r2SCAN meta-GGA predicts that RbTmO<sub>2</sub> in R-3m has a maximum spin magnetic moment on a single atom of 1.927 Bohr magnetons.

DFT (PBEsol) predicts that Ag substituting for Fe in Yb2FeS4 in I41/amd (1 in 4) has a maximum spin magnetic moment on a single atom of 3.276 Bohr magnetons.

r2SCAN+D3(BJ) predicts that W<sub>Mg</sub> in orthorhombic magnesium germanium nitride (substituted fraction x = 1/8) (remark: doubtful: differences from other cells or methods may come from unequal k-meshes, smearings or other settings) has a maximum spin magnetic moment on a single atom of 0.887 Bohr magnetons.

HLE16 gives the (110) surface of VMnAl2 in F-43m (4.1 Å film) a maximum spin magnetic moment on a single atom of 4.335 Bohr magnetons.

HSE06 hybrid DFT predicts that the (010) surface of SrCuMnTe3 in P21/m (4.1 Å film) has a maximum spin magnetic moment on a single atom of 4.447 Bohr magnetons.

r2SCAN meta-GGA gives Li<sub>2</sub>MnSnSe<sub>4</sub> in I-4 a maximum spin magnetic moment on a single atom of 4.414 Bohr magnetons.

HLE17 gives LaNi2O4 in C2/c a maximum spin magnetic moment on a single atom of 0.502 Bohr magnetons.

DFT (PBEsol) gives AgCo2GaF8 in Cmmm (remark: not the ground state) a maximum spin magnetic moment on a single atom of 2.591 Bohr magnetons.

r2SCAN meta-GGA gives Mo<sub>P</sub> in chalcopyrite-type CuPN<sub>2</sub> (25% Mo doping) (remark: doubtful: differences from other cells or methods may come from unequal k-meshes, smearings or other settings) a maximum spin magnetic moment on a single atom of 0.577 Bohr magnetons.

mBEEF gives an ultrathin sheet of CoO<sub>8</sub>Cl<sub>2</sub> in R-3 (2L) a maximum spin magnetic moment on a single atom of 2.700 Bohr magnetons.

LDA+U gives KRbU<sub>2</sub>O<sub>6</sub> in Fm-3m a maximum spin magnetic moment on a single atom of 0.851 Bohr magnetons.

r2SCAN meta-GGA predicts that AgFeI<sub>4</sub> in I-4 (remark: not the ground state) has a maximum spin magnetic moment on a single atom of 3.702 Bohr magnetons.

HSE06 hybrid DFT predicts that a (101) slab of Sr<sub>3</sub>Co<sub>2</sub>O<sub>4</sub>Cl<sub>2</sub> in I4/mmm (d<sub>slab</sub> = 11.4 Å) (remark: doubtful: the run may have ended in a false, metastable or unconverged electronic or spin state) has a maximum spin magnetic moment on a single atom of 2.583 Bohr magnetons.

SOGGA predicts that an ultrathin sheet of CrGaSe<sub>3</sub> in Cmc2<sub>1</sub> (1-layer) has a maximum spin magnetic moment on a single atom of 2.960 Bohr magnetons.

r2SCAN meta-GGA predicts that K2CuNiF6 in I4/mmm has a maximum spin magnetic moment on a single atom of 1.760 Bohr magnetons.

r2SCAN meta-GGA predicts that ZnIn<sub>11</sub>As<sub>10</sub>Sb<sub>2</sub> in Fmm2 (remark: doubtful) has a maximum spin magnetic moment on a single atom of 0.057 Bohr magnetons.

r2SCAN meta-GGA predicts that Ta<sub>Mg</sub> (site 2 of 2) in beta-magnesium molybdate in C2/m (substituted fraction x = 1/4) (remark: doubtful) has a maximum spin magnetic moment on a single atom of 0.453 Bohr magnetons.

mBEEF predicts that neutral Cu<sub>i</sub> in calcium diselenite (CaSe<sub>2</sub>O<sub>5</sub>) in C2/c (32-atom supercell) (remark: doubtful: differences from other cells or methods may come from unequal k-meshes, smearings or other settings) has a maximum spin magnetic moment on a single atom of 0.418 Bohr magnetons.

DFT (PBEsol) predicts that a (11-20) slab of Mn<sub>2</sub>FeCo in R3m (d<sub>slab</sub> = 6.1 Å) (remark: doubtful) has a maximum spin magnetic moment on a single atom of 2.873 Bohr magnetons.

r2SCAN meta-GGA predicts that a (001) slab of Ba<sub>2</sub>VO<sub>4</sub> in I4/mmm (d<sub>slab</sub> = 19.9 Å) has a maximum spin magnetic moment on a single atom of 0.977 Bohr magnetons.

HSE06 hybrid DFT predicts that a (110) slab of K<sub>2</sub>PuCl<sub>6</sub> in C2/m (d<sub>slab</sub> = 5.9 Å) has a maximum spin magnetic moment on a single atom of 4.246 Bohr magnetons.

r2SCAN meta-GGA predicts that BaCoSeSO<sub>8</sub> in Cm has a maximum spin magnetic moment on a single atom of 2.717 Bohr magnetons, a median optical transition energy E<sub>med</sub> of 10.91 eV and a mixing enthalpy with respect to C2/m BaCoS<sub>2</sub>O<sub>8</sub> and C2/m BaCoSe<sub>2</sub>O<sub>8</sub> of 4.657 meV atom⁻¹.

HSE03 predicts that an ultrathin sheet of CoCrS<sub>2</sub>Br<sub>2</sub> in P2<sub>1</sub>/m (1-layer) has a maximum spin magnetic moment on a single atom of 3.093 Bohr magnetons.

r2SCAN meta-GGA gives a (001) slab of chromium(II) bromide (CrBr<sub>2</sub>) in P4<sub>2</sub>/mnm (d<sub>slab</sub> = 3.7 Å) a maximum spin magnetic moment on a single atom of 3.722 Bohr magnetons.